Simulation summary

NiAs-type molybdenum mononitride in P6_3/mmc, -0.75% uniaxial strain along [1-100] | DFT (PBEsol) | lattice parameter along the a axis: 2.814 Å | unit-cell edge length c: 5.645 Å | density ρ: 9.391 g/cm^3 | average nearest-neighbour interatomic distance: 2.153 Å | minimum distance from Mo to its nearest neighbors: 2.153 Å | first-shell Mo bond distance (max.): 2.156 Å [experiment: unstrained MoN (hexagonal): density = 9.2 g/cm³ (298 K)]
Ga5AlN6 in Cm, -1.6% biaxial strain in the (001) plane | DFT (PBEsol) | lattice parameter along the a axis: 11.49 Å | lattice parameter b: 3.119 Å | unit-cell edge length c: 7.611 Å | density ρ: 5.790 g/cm^3 | average nearest-neighbour interatomic distance: 1.914 Å | minimum distance from Al to its nearest neighbors: 1.885 Å
YRe2SiC in Cmcm, -2% biaxial strain in the (001) plane | DFT (PBE) | lattice parameter along the a axis: 3.868 Å | lattice parameter b: 10.68 Å | unit-cell edge length c: 7.418 Å | density ρ: 10.87 g/cm^3 | average nearest-neighbour interatomic distance: 2.194 Å | minimum distance from Re to its nearest neighbors: 1.925 Å
TiHfCN in R-3m, -2% uniaxial strain along [11-20] | DFT (PBEsol) | lattice parameter along the a axis: 3.123 Å | unit-cell edge length c: 30.59 Å | density ρ: 9.851 g/cm^3 | average nearest-neighbour interatomic distance: 2.169 Å | minimum distance from C to its nearest neighbors: 2.166 Å | first-shell C bond distance (max.): 2.229 Å